At the r²SCAN level, Cs2LiScBr6 (P-3m1) shows a computed energy band gap of 3.5 eV.

According to PET-OMat corrected by r²SCAN, by classical dynamics at 300 K, monoclinic TiUO₅ (No. 15) (temperature: 1200) has a linear thermal expansivity at 300 K by molecular dynamics using an interatomic potential corrected by density functional theory of 6.7 ppm/K.

At the r²SCAN+U level, cubic MoNaCs₂F₆ (No. 225) shows a constant-volume thermal pressure coefficient γV (r2SCAN+U, 300 K) of 3.39 MPa/K.

According to r²SCAN, LaAuAl (Pnma) has a ΔEf of -0.8 eV atom⁻¹.

According to PBE, GaTi₂N MAX phase has a calculated density of 5.68 g/cm^3, an energy relative to competing phases of -65 meV/atom, a cohesive energy of 5.83 eV atom⁻¹ and a density of states at the Fermi energy of 0.43 per eV per atom. In experiments on it, the density is 5.73 g/cm³ (hexagonal, from lattice parameters).

At the r²SCAN level, tetragonal IrCoThSi₂ (No. 129) (spin-unpolarized) shows a K0 of 180 GPa.

According to r²SCAN, monoclinic NbAgSr₂O₆ (No. 14) has a ΔEf of -2.4 eV atom⁻¹.

At the r²SCAN with spin-orbit coupling level, orthorhombic SnCu₂RaTe₄ (No. 23) shows a valence-band-edge spin splitting calculated with r²SCAN of 40 meV, a Rashba parameter at the VBM (r2SCAN) of 0.64 eV Å, a proportion of spin along one axis at the top of the valence band (r2SCAN meta-GGA) of 73 %, a r2SCAN overall share of valence-band-edge spins along a single axis of 65 % and a r²SCAN spin-splitting energy ΔE at the CBM of 23 meV.

At the r²SCAN level, Ca2TiO4 (Fd-3m) shows a ΔEf of -3.3 eV atom⁻¹.

According to r²SCAN+rVV10, CsTlPdF6 (F-43m) has an atomic volume of 18 Å3/atom.

According to PBE, HoVB4 (P6/mmm) has a shear modulus of 213.8 GPa and an E of 483 GPa.

According to r²SCAN+U, orthorhombic V₂LiO₄ (No. 74) has a computed direct band gap of 0.21 eV.

According to r²SCAN, orthorhombic Sn₃Fe₅ (No. 63) has an atomic volume of 16 Å3/atom.

According to r²SCAN+rVV10, RbTlCl2 (Fm-3m) has a ΔEf of -1.7 eV atom⁻¹.

According to r²SCAN+rVV10, KZnP (P63/mmc) has a calculated density of 3.16 g/cm^3, an energy relative to competing phases of -103 meV/atom and a cohesive energy of 2.63 eV atom⁻¹.

According to r²SCAN, tetragonal ZnNiTi (No. 107) has a magnetic moment of 0.0 Bohr magnetons per atom.